Compound & Space group & Method & Remark & Result & experiment \\
\hline
InPuSnBr6 & P-31c & r2SCAN+rVV10 & - & Pu-site μ_spin magnitude (incl. SOC) 4.64 Bohr magnetons; total spin moment (SOC included) 4.86 μB per formula unit & - \\
FeCoGeSi & P21 & r²SCAN & - & occupation n_3d per Fe atom 7.1; centre of gravity of the occupied Fe 3d states with respect to the Fermi energy -2.26 eV; occupation n_3d per Co atom 8.0; centre of gravity of the occupied Co 3d states with respect to the Fermi energy -2.29 eV; occupation n_4s per Ge atom 1.4; centre of gravity of the occupied Ge 4s states with respect to the Fermi energy -9.93 eV & - \\
NaAg2Br2Cl & #36 & r2SCAN+rVV10 & - & electric field gradient (EFG) Vzz at sodium nuclei 0.35 ×10²¹ V/m²; sodium electric field gradient (EFG) asymmetry parameter 0.29; absolute value of eQV_zz/h at the sodium nucleus 0.887 MHz; highest Na NQR frequency 0.450 MHz; electric field gradient (EFG) Vzz at silver nuclei 1.38 ×10²¹ V/m²; silver electric field gradient (EFG) asymmetry parameter 0.66 & - \\
MnFeCrO4 & #91 & r2SCAN+U & - & electric field gradient (EFG) Vzz at chromium nuclei -0.93 ×10²¹ V/m²; chromium electric field gradient (EFG) asymmetry parameter 0.36; absolute value of eQV_zz/h at the chromium nucleus 3.36 MHz; highest Cr NQR frequency 1.71 MHz & - \\
KSrInCl6 & #163 & r2SCAN+rVV10 & - & calculated bandgap energy 4.45 eV & - \\
NaYCl4 & #13 & r2SCAN+rVV10 & - & electric field gradient (EFG) Vzz at sodium nuclei -0.37 ×10²¹ V/m²; sodium electric field gradient (EFG) asymmetry parameter 0.18; absolute value of eQV_zz/h at the sodium nucleus 0.930 MHz; highest Na NQR frequency 0.468 MHz; electric field gradient (EFG) Vzz at yttrium nuclei 2.44 ×10²¹ V/m²; yttrium electric field gradient (EFG) asymmetry parameter 0.88 & - \\
C6H12O4 & #13 & r2SCAN+rVV10 & - & splitting of the top two valence bands 0.00 eV & - \\
CaTaAsO6 & #163 & r²SCAN & - & shortest As–O distance 1.84 Å; shortest Ta–O distance 1.99 Å; shortest Ca–O distance 2.40 Å & - \\
MoRu2Zn & #123 & r²SCAN & - & average QTAIM charge of Mo 0.83 e; average QTAIM charge of Ru -0.56 e; average QTAIM charge of Zn 0.29 e & - \\
Y4Rh3Au & #123 & r²SCAN & - & width of the hyperbolic region 0.00 eV; absorptive part ε2 of the interband dielectric function averaged from 800 to 2500 nm 26 & - \\
Y2ScS3 & #164 & r²SCAN & - & free-carrier plasma energy without interband screening 6.23 eV; smallest principal value of unscreened ħω_p 6.14 eV; lowest-energy plasmon 3.01 eV; energy width of the transparent range above the plasmon 0.00 eV; localised surface plasmon Q factor (−ε1/ε2) for 633 nm light 3.6; αs (opaque sample) 23 % & - \\
K4Y3ScO8 & #166 & r²SCAN & - & ⟨V_Bader⟩(K) 18.1 Å3; ⟨V_Bader⟩(Y) 12.6 Å3; ⟨V_Bader⟩(Sc) 9.0 Å3; ⟨V_Bader⟩(O) 15.9 Å3 & - \\
SrYAuS3 & #63 & r²SCAN & - & ⟨V_Bader⟩(Sr) 18.9 Å3; ⟨V_Bader⟩(Y) 14.3 Å3; ⟨V_Bader⟩(Au) 22.0 Å3; ⟨V_Bader⟩(S) 27.4 Å3 & - \\
Mg3RhAg2 & P4/mmm & r²SCAN & - & occupation n_4d per Rh atom 8.9; centre of gravity of the occupied Rh 4d states with respect to the Fermi energy -1.97 eV; occupation n_4d per Ag atom 9.9; centre of gravity of the occupied Ag 4d states with respect to the Fermi energy -5.33 eV & - \\
AgNi2S4 & Fd-3m & r²SCAN & - & atomic volume 17.0 Å³/atom & - \\
Na3Li2AgCl6 & #12 & r2SCAN + SOC & - & r²SCAN energy gap with spin-orbit interaction 4.04 eV & - \\
AuGe13Si17P & #1 & r²SCAN & - & ⟨V_Bader⟩(Au) 27.6 Å3; ⟨V_Bader⟩(Ge) 22.6 Å3; ⟨V_Bader⟩(Si) 19.6 Å3; ⟨V_Bader⟩(P) 23.3 Å3 & - \\
Sr2CaAl2Sb4 & #12 & r2SCAN+rVV10 & - & calculated bandgap energy 0.00 eV & - \\
Rb3Nd2TbTe6 & C2/m & r2SCAN+rVV10 & 4f levels left out & formation energy relative to the convex hull 0.0 meV atom⁻¹; ρ_calc 5.32 g/cm^3 & - \\
GdNiIn2 & #63 & r²SCAN & - & d(log moment)/d(log volume) 0.04; bulk modulus (K) 84.9 GPa & - \\
Ca3La2Ag9 & #21 & r²SCAN & - & shortest Ag–Ag distance 2.80 Å; shortest Ca–Ag distance 2.96 Å; shortest Ca–Ca distance 2.96 Å; shortest La–Ag distance 3.17 Å & - \\
Y2PtIn3 & #25 & r²SCAN & - & average QTAIM charge of Y 1.66 e; average QTAIM charge of Pt -1.66 e; average QTAIM charge of In -0.55 e & - \\
Ni5Pt6Sb & Immm & r²SCAN & - & d(log moment)/d(log volume) 1.41; bulk modulus (K) 199 GPa & - \\
Ba2Ag3SnSb4 & #115 & r2SCAN+rVV10 & - & free-carrier plasma energy without interband screening 4.36 eV; smallest principal value of unscreened ħω_p 0.75 eV; lowest-energy plasmon 11.02 eV; αs (opaque sample) 48 %; T_lum (film thickness 10 nm) 27 %; width of the hyperbolic region 0.63 eV & - \\
Sc2AuZn2 & #8 & r²SCAN & - & ⟨V_Bader⟩(Sc) 11.8 Å3; ⟨V_Bader⟩(Au) 29.2 Å3; ⟨V_Bader⟩(Zn) 19.5 Å3 & - \\
FrPtTeO6 & P312 & HSE & - & calculated smallest direct band-gap energy Eg,dir 1.17 eV & - \\
Fr2NaAmBr6 & Fm-3m & r2SCAN+rVV10 & - & electric field gradient (EFG) Vzz at bromine nuclei 7.54 ×10²¹ V/m²; bromine electric field gradient (EFG) asymmetry parameter 0.18; absolute value of eQV_zz/h at the bromine nucleus 56.3 MHz; highest Br NQR frequency 28.3 MHz & - \\
Tl2AlCr2Te6 & #12 & r2SCAN+rVV10 & - & density of states at the Fermi level 0.32 per eV per atom & - \\
La3Ni2Si4 & #12 & r²SCAN & - & resistivity–mean free path product along the worst axis 43.6 ×10⁻¹⁶ Ω m² & - \\
Ba2ScSnTe5 & #36 & r2SCAN+rVV10 & - & average QTAIM charge of Ba 1.40 e; average QTAIM charge of Sc 1.71 e; average QTAIM charge of Sn 0.67 e; average QTAIM charge of Te -1.04 e & - \\
YCoGa4 & Cmcm & r²SCAN & - & electric field gradient (EFG) Vzz at yttrium nuclei 4.41 ×10²¹ V/m²; yttrium electric field gradient (EFG) asymmetry parameter 0.21; electric field gradient (EFG) Vzz at cobalt nuclei 2.10 ×10²¹ V/m²; cobalt electric field gradient (EFG) asymmetry parameter 0.60; absolute value of eQV_zz/h at the cobalt nucleus 21.3 MHz; highest Co NQR frequency 4.40 MHz & - \\
bixbyite alumina & - & r²SCAN & - & shear modulus G 142 GPa; Young's modulus (Y) 354 GPa; Poisson's coefficient ν 0.25; ρ_calc 3.86 g/cm^3; bulk modulus (K) 235 GPa; universal anisotropy index A^U 0.05 & Al2O3 (phase not stated): shear modulus 162 GPa (ceramic, high purity), Poisson's ratio 0.26 (293 K), density 3.98 g/cm³, bulk modulus 243 GPa (ceramic); Al2O3 (α, R-3c): Young's modulus 390 GPa (ceramic) \\